Q: What does DFT-HSE06 give for an O vacancy near the interface of amorphous Al2O3 on ZnO(11-20) (2.4 Å into the ZnO from interface 2, at a site bonded to 4 Zn) (remark: one site in one model)?
A: The total spin magnetisation in charge state +1 is 1 μB, the closest Zn–Zn distance across the vacancy at charge +1 is 3.08 angstrom and the maximum Hirshfeld spin moment on a single atom (Zn), charge state +1 is 0.21 μB.

Task: estimate the DFT-HSE06 result for an N vacancy with added 2 F near the interface of SiO2 on the polar faces of Al0.25Ga0.75N (1.3 Å into the Al0.25Ga0.75N from interface 1, the metal face, (0001), of Al0.25Ga0.75N against SiO2) (remark: one site in one model).
Answer: total spin magnetisation in charge state 0 1 μB and maximum Hirshfeld spin moment on a single atom (Ga), charge state 0 0.54 μB

Task: estimate the DFT-HSE06 result for interstitial H near the Al2SiO5/GaN(0001) interface (2.8 Å into amorphous Al2SiO5 from interface 2, N face (000-1) of GaN against Al2SiO5, bonded to 1 O at charge +1 and to 1 Al at charge -1) (remark: one site in one model).
Answer: total spin magnetisation in charge state 0 1 μB, Q(H) from IAO analysis, charge state 0 0.04 e and maximum Hirshfeld spin moment on a single atom (H), charge state 0 0.76 μB

Q: What does r2SCAN+rVV10 give for one B atom on free-standing monolayer h-BN with a mono-H-terminated tetravacancy (one N and its three neighbours removed, 6 terminated rim atoms) (landing-site geometry) (remark: bonds of the sheet break open)?
A: The net spin magnetic moment μ_s is 1 μB.

Task: estimate the DFT-HSE06 result for an O vacancy near the interface of HfO2/SiO2 on Si(001) (model 2) (2.0 Å from the second SiO2/HfO2 interface, numbered 3, into amorphous HfO2, 3 Hf bonded) (remark: one site in one model; the defect moves or rebonds away from this site).
Answer: total spin magnetisation in charge state +2 0.00 μB and closest Hf–Hf distance across the vacancy at charge +2 3.22 angstrom

Q: What does DFT-HSE06 give for V_As near the HfO2/InAs(001) interface (In-terminated InAs) (depth 5.0 Å into InAs from interface 1 (top cation-terminated InAs(001)/HfO2 interface), bonded to 4 In) (remark: one site in one model; the defect moves or rebonds away from this site)?
A: The total spin magnetisation in charge state -3 is 0.00 μB and the closest In–In distance across the vacancy at charge -3 is 2.81 angstrom.

Task: estimate the DFT-HSE06 result for oxygen vacancy near the a-HfO2/a-In2O3 interface (at a depth of 0.6 Å in amorphous In2O3 from interface 1, with 1 Hf and 2 In nearest neighbors) (remark: one site in one model).
Answer: total spin magnetisation in charge state 0 0.00 μB and closest In–In distance across the vacancy at charge 0 2.84 angstrom

Task: estimate the DFT-HSE06 result for H_i near the SiO2/Si(001) interface in model 2 (1.2 Å into the Si from interface 1, bonded to 2 Si at charge +1, bonded to 1 O at charge -1) (remark: one site in one model).
Answer: total spin magnetisation in charge state +1 0.00 μB, closest-neighbor bond length of the H atom, to Si, charge state +1 1.638 angstrom and Q(H) from IAO analysis, charge state +1 -0.12 e

Task: estimate the DFT-HSE06 result for V_Ga near the HfO2/(110)-oriented GaAs interface (depth 1.1 Å into GaAs from interface 2 (bottom GaAs(110)/HfO2 interface), bonded to 3 As and 1 O) (remark: one site in one model).
Answer: total spin magnetisation in charge state -2 1 μB, shortest O–As separation across the vacancy, charge state -2 3.46 angstrom and maximum Hirshfeld spin moment on a single atom (As), charge state -2 0.50 μB

Task: estimate the DFT-HSE06 result for an As vacancy with added H near the interface of Al2O3 on GaAs(001) terminated by arsenic (0.7 Å beneath the top (001) surface of GaAs, As-terminated, in contact with Al2O3, interface 1) (remark: one site in one model; its depth differs with its charge).
Answer: total spin magnetisation in charge state -1 1 μB, closest-neighbor bond length of the H atom, to Al, charge state -1 1.650 angstrom, Q(H) from IAO analysis, charge state -1 -0.23 e and maximum Hirshfeld spin moment on a single atom (As), charge state -1 0.63 μB

Task: estimate the DFT-HSE06 result for a Ga vacancy near the interface of pseudomorphic Al0.25Ga0.75N on GaN(0001) (3.6 Å into the GaN from interface 1, the Ga face, (0001), of GaN against Al0.25Ga0.75N, at a site bonded to 4 N) (remark: one site in one model).
Answer: total spin magnetisation in charge state -1 2 μB, closest N–N distance across the vacancy at charge -1 3.42 angstrom and maximum Hirshfeld spin moment on a single atom (N), charge state -1 0.74 μB

Q: What does DFT-HSE06 give for B on Si's site with added H near the interface of pseudomorphic Si0.75Ge0.25 on Si(001) (7.5 angstroms inside the silicon from interface 1) (remark: one site in one model; the passivant doesn't stay bonded at the defect)?
A: The total spin magnetisation in charge state -2 is 0.00 μB.